DFT results

At the DFT-r2SCAN level, a (100) surface slab of RhAs (about 11 Å thick, with P for the outermost As) shows a work function of 5.22 eV.